Calculated properties

According to r2SCAN, ordered Zr$_{0.5}$Ti$_{0.5}$Ni$_2$ (space group Cmmm, No. 65) has a calculated density of 7.838 g/cm3, an average distance from each atom to its closest neighbor of 2.570 Å, a mean Ti–neighbor distance (10 nearest neighbors) of 2.602 Å and a mean Zr–neighbor distance (10 nearest neighbors) of 2.617 Å.
According to r2SCAN, TiTa$_2$Si$_5$Ge (space group C2, No. 5) has a calculated density of 7.900 g/cm3, an average distance from each atom to its closest neighbor of 2.576 Å, a lattice constant a of 4.773 Å, a b lattice parameter of 8.306 Å, a c-axis lattice parameter of 6.605 Å and a lattice parameter β (conventional cell) of 90.05 deg.
According to r2SCAN, Zr4Zn6AlSn5 (space group Fmmm) has a calculated density of 7.502 g/cm3, an average distance from each atom to its closest neighbor of 2.923 Å, a lattice constant a of 8.472 Å, a b lattice parameter of 8.624 Å, a c-axis lattice parameter of 16.70 Å and a mean Al–neighbor distance (12 nearest neighbors) of 2.987 Å.
According to r2SCAN+D3(BJ), HfZrTiTeSe$_5$ (space group Cm, No. 8) has a calculated density of 6.120 g/cm3, an average distance from each atom to its closest neighbor of 2.626 Å, a lattice constant a of 14.25 Å, a b lattice parameter of 3.727 Å, a c-axis lattice parameter of 8.966 Å and a lattice parameter β (conventional cell) of 106.8 deg.
At the PBEsol level, CaNi$_2$AlGa (space group F222, No. 22) shows a calculated density of 5.212 g/cm3, an average distance from each atom to its closest neighbor of 2.513 Å, a mean Ga–neighbor distance (4 nearest neighbors) of 2.422 Å and a mean Al–neighbor distance (4 nearest neighbors) of 2.422 Å.
At the r2SCAN level, HfZr$_3$Mo$_2$Si$_4$ (space group Amm2, No. 38) shows a calculated density of 7.394 g/cm3, an average distance from each atom to its closest neighbor of 2.556 Å, a lattice constant a of 3.786 Å, a b lattice parameter of 9.479 Å, a c-axis lattice parameter of 9.468 Å and a mean Hf–neighbor distance (6 nearest neighbors) of 2.740 Å.
At the PBEsol level, ordered YSn$_{1.5}$Si$_{0.5}$ (space group C222$_1$, No. 20) shows a calculated density of 6.127 g/cm3, an average distance from each atom to its closest neighbor of 2.794 Å, a lattice constant a of 5.763 Å, a b lattice parameter of 18.20 Å, a c-axis lattice parameter of 5.810 Å and a mean Si–neighbor distance (3 nearest neighbors) of 2.671 Å.
At the r2SCAN level, HfTiRu (space group Cmcm, No. 63) shows a calculated density of 10.76 g/cm3, an average distance from each atom to its closest neighbor of 2.716 Å, a lattice constant a of 4.464 Å, a b lattice parameter of 10.09 Å, a c-axis lattice parameter of 4.487 Å and a mean Hf–neighbor distance (14 nearest neighbors) of 3.000 Å.
According to r2SCAN, TaV3N3 (space group C2/m) has a calculated density of 8.848 g/cm3, an average distance from each atom to its closest neighbor of 2.038 Å, a mean V–neighbor distance (4 nearest neighbors) of 2.059 Å and a mean Ta–neighbor distance (4 nearest neighbors) of 2.097 Å.
According to r2SCAN, Ca$_5$MgTe$_6$ (space group C2/m, No. 12) has a calculated density of 4.341 g/cm3, an average distance from each atom to its closest neighbor of 3.102 Å, a lattice constant a of 7.742 Å, a b lattice parameter of 13.41 Å, a c-axis lattice parameter of 7.740 Å and a lattice parameter β (conventional cell) of 109.5 deg.
At the r2SCAN level, Sc$_8$Ag$_4$Zn$_3$Cd (space group Fmm2, No. 42) shows a calculated density of 5.795 g/cm3, an average distance from each atom to its closest neighbor of 2.919 Å, a lattice constant a of 6.821 Å, a b lattice parameter of 9.620 Å, a c-axis lattice parameter of 19.21 Å and a mean Zn–neighbor distance (14 nearest neighbors) of 3.132 Å.
At the r2SCAN level, Ba$_6$Sr$_2$Mg (space group Cm, No. 8) shows a calculated density of 3.320 g/cm3, an average distance from each atom to its closest neighbor of 4.033 Å, a lattice constant a of 20.24 Å, a b lattice parameter of 4.966 Å, a c-axis lattice parameter of 14.31 Å and a lattice parameter β (conventional cell) of 134.6 deg.
According to r2SCAN, Ba$_3$SrSnS$_5$ (space group Cm, No. 8) has a calculated density of 4.218 g/cm3, an average distance from each atom to its closest neighbor of 2.965 Å, a lattice constant a of 13.90 Å, a b lattice parameter of 6.246 Å, a c-axis lattice parameter of 9.905 Å and a lattice parameter β (conventional cell) of 134.5 deg.
At the HSE06 level, Ca$_4$BiSb$_3$O$_{14}$ (space group C2/m, No. 12) shows a calculated density of 5.527 g/cm3, an average distance from each atom to its closest neighbor of 2.048 Å, a lattice constant a of 10.55 Å, a b lattice parameter of 10.33 Å, a c-axis lattice parameter of 7.396 Å and a lattice parameter β (conventional cell) of 134.4 deg.
According to r2SCAN, HfMoZr$_4$N$_6$ (space group Pm, No. 6) has a calculated density of 8.589 g/cm3, an average distance from each atom to its closest neighbor of 2.234 Å, a lattice constant a of 5.554 Å, a b lattice parameter of 3.215 Å, a c-axis lattice parameter of 7.832 Å and a lattice parameter β (conventional cell) of 90.02 deg.
According to PBEsol, Co$_{11}$Pb$_5$ (space group Pm$\bar{3}$m, No. 221) has a calculated density of 12.28 g/cm3, an average distance from each atom to its closest neighbor of 2.597 Å, a lattice constant a of 6.107 Å and a mean Pb–neighbor distance (8 nearest neighbors) of 2.664 Å.
According to r2SCAN, Ag$_8$Au$_2$Sn$_2$Bi$_3$Sb (space group Fmm2, No. 42) has a calculated density of 10.81 g/cm3, an average distance from each atom to its closest neighbor of 2.989 Å, a lattice constant a of 8.635 Å, a b lattice parameter of 8.769 Å, a c-axis lattice parameter of 18.20 Å and a mean Sb–neighbor distance (12 nearest neighbors) of 3.106 Å.
According to rev-vdW-DF2, Zn$_5$HgSe$_6$ (space group P1, No. 1) has a calculated density of 6.357 g/cm3, an average distance from each atom to its closest neighbor of 2.487 Å, a lattice constant a of 4.062 Å, a b lattice parameter of 6.958 Å, a c-axis lattice parameter of 10.05 Å and a mean Hg–neighbor distance (2 nearest neighbors) of 2.582 Å.
At the r2SCAN level, Y$_6$Mg$_3$ZnGa$_2$ (space group Cm, No. 8) shows a calculated density of 4.528 g/cm3, an average distance from each atom to its closest neighbor of 3.085 Å, a lattice constant a of 15.62 Å, a b lattice parameter of 5.170 Å, a c-axis lattice parameter of 8.982 Å and a lattice parameter β (conventional cell) of 124.9 deg.
At the HSE06 level, SrZnO2 (space group P3121) shows a calculated density of 5.035 g/cm3, an average distance from each atom to its closest neighbor of 2.058 Å, a lattice constant a of 5.686 Å, a c-axis lattice parameter of 6.537 Å and a mean Sr–neighbor distance (4 nearest neighbors) of 2.479 Å.
According to r2SCAN+D3(BJ), SnVPtS$_6$ (space group Cm, No. 8) has a calculated density of 5.141 g/cm3, an average distance from each atom to its closest neighbor of 2.388 Å, a lattice constant a of 11.65 Å, a b lattice parameter of 3.517 Å, a c-axis lattice parameter of 9.829 Å and a lattice parameter β (conventional cell) of 116.6 deg.
According to PBEsol, MgZnGa$_2$Al$_2$O$_8$ (space group Imm2, No. 44) has a calculated density of 4.894 g/cm3, an average distance from each atom to its closest neighbor of 1.938 Å, a lattice constant a of 5.777 Å, a b lattice parameter of 5.854 Å, a c-axis lattice parameter of 8.249 Å and a mean Mg–neighbor distance (4 nearest neighbors) of 1.960 Å.
At the PBEsol level, Cr$_2$Pd$_5$Pt (space group I4/mmm, No. 139) (remark: not the ground state) shows a calculated density of 12.23 g/cm3, an average distance from each atom to its closest neighbor of 2.712 Å, a lattice constant a of 5.423 Å, a c-axis lattice parameter of 7.676 Å, a mean Pt–neighbor distance (12 nearest neighbors) of 2.712 Å and a mean Pd–neighbor distance (12 nearest neighbors) of 2.712 Å.
At the r2SCAN level, Ru$_3$Pt$_5$Al$_8$ (space group Pm$\bar{3}$m, No. 221) shows a calculated density of 11.25 g/cm3, an average distance from each atom to its closest neighbor of 2.610 Å, a lattice constant a of 6.042 Å, a mean Ru–neighbor distance (8 nearest neighbors) of 2.612 Å and a mean Pt–neighbor distance (8 nearest neighbors) of 2.619 Å.
According to PBEsol, U2N2ICl (space group P4mm) has a calculated density of 9.011 g/cm3, an average distance from each atom to its closest neighbor of 2.542 Å, a mean Cl–neighbor distance (13 nearest neighbors) of 3.409 Å and a mean I–neighbor distance (13 nearest neighbors) of 3.595 Å.
According to r2SCAN, Ru$_2$In$_3$Pb (space group Fmmm, No. 69) has a calculated density of 9.660 g/cm3, an average distance from each atom to its closest neighbor of 2.762 Å, a lattice constant a of 6.176 Å, a b lattice parameter of 9.155 Å, a c-axis lattice parameter of 9.166 Å and a mean In–neighbor distance (10 nearest neighbors) of 3.018 Å.
According to HSE06, KInTe$_2$ (space group I$\bar{4}$2d, No. 122) has a calculated density of 4.091 g/cm3, an average distance from each atom to its closest neighbor of 2.973 Å, a lattice constant a of 8.060 Å and a mean In–neighbor distance (4 nearest neighbors) of 2.794 Å.
According to r2SCAN, TaV$_3$Fe$_4$P$_4$ (space group Pm, No. 6) has a calculated density of 8.162 g/cm3, an average distance from each atom to its closest neighbor of 2.287 Å, a lattice constant a of 5.928 Å, a b lattice parameter of 3.491 Å, a c-axis lattice parameter of 6.695 Å and a lattice parameter β (conventional cell) of 90.15 deg.
At the r2SCAN level, CaFe3O4 (space group Pm-3m) shows a calculated density of 5.273 g/cm3, an average distance from each atom to its closest neighbor of 2.203 Å, a lattice constant a of 4.406 Å, a mean Ca–neighbor distance (6 nearest neighbors) of 2.203 Å and a mean Fe–neighbor distance (6 nearest neighbors) of 2.203 Å.
According to r2SCAN, Pb$_4$CdS$_2$Te$_3$ (space group Cm, No. 8) has a calculated density of 7.488 g/cm3, an average distance from each atom to its closest neighbor of 2.896 Å, a lattice constant a of 14.98 Å, a b lattice parameter of 4.340 Å, a c-axis lattice parameter of 10.64 Å and a lattice parameter β (conventional cell) of 117.1 deg.
According to r2SCAN+D3(BJ), ZrHf$_2$S$_6$ (space group P$\bar{3}$1m, No. 162) has a calculated density of 5.288 g/cm3, an average distance from each atom to its closest neighbor of 2.538 Å, a lattice constant a of 6.298 Å, a c-axis lattice parameter of 5.856 Å and a mean S–neighbor distance (3 nearest neighbors) of 2.544 Å.
According to r2SCAN, InGa2BP4 (space group Pm) has a calculated density of 4.239 g/cm3, an average distance from each atom to its closest neighbor of 2.203 Å, a lattice constant a of 5.418 Å, a b lattice parameter of 3.734 Å, a c-axis lattice parameter of 7.531 Å and a lattice parameter β (conventional cell) of 90.10 deg.